Calculations on B2AsSb [R3m] with PBEsol yield a unit-cell edge length a of 3.546 Å, a unit cell dimension c of 17.41 Å, a calculated density of 5.738 g/cm3, a mean distance to the closest neighbouring atom of 2.116 Å, a shortest B–neighbor distance in the first coordination shell of 2.055 Å and a maximum distance from B to its first-shell neighbors of 2.275 Å.